Calculated properties

## wurtzite BP, antimony dopant on a phosphorus site (SbP), 1 in every 36 substituted
CAM-B3LYP+SOC results
calculated width of the largest electronic gap close to E_F: 4.553 eV
calculated electronic gap between occupied and empty levels: 4.553 eV
observed: undoped BP (zincblende, F-43m): band gap 2.1 eV (300 K)

## rhombohedral B2 Hg1 O6 Sn1 (R-3), neutral boron-on-mercury antisite defect (BHg), simulation box of 40 atoms
vdW-DF3-opt2 results
calculated width of the largest electronic gap close to E_F: 1.727 eV
calculated electronic gap between occupied and empty levels: 0.000 eV